Computed values

At the DD-PBE0 on HSE06 geometries level, Hf on Al's site in θ-Al2O3 [C2/m] (charge 0, spin 1/2, on the Al site with 6 O at a mean 1.93 Å, about Cs symmetry, nucleus: Al with 6 O at 1.81 to 1.99 Å, 3.05 Å from the atom with the most spin, mean of 2 alike) shows an aluminum-27 nuclear quadrupole coupling eQV_zz/h of -5.01 MHz and a Voronoi spin population of the atom of 0.010 electrons.
At the DFT-HSE06 level, the vacancy–S complex (V_Al–S_N) in wurtzite aluminium nitride (charge +1, spin 3/2, about Cs symmetry, nucleus: Al with 4 N at 1.87 to 1.88 Å, 1.88 Å from the atom with the most spin, mean of 2 alike) (remark: the ground state is unsure) shows an aluminum-27 nuclear quadrupole coupling eQV_zz/h of -2.86 MHz, an electric field gradient asymmetry parameter of 0.88, a Voronoi spin population of the atom of 0.002 electrons, a local s-channel spin population (PAW-sphere projection) of -0.003 electrons, an atomic p spin population ρp (PAW sphere) of -0.004 electrons and a d contribution to the site's PAW-sphere spin magnetisation of 0.005 electrons.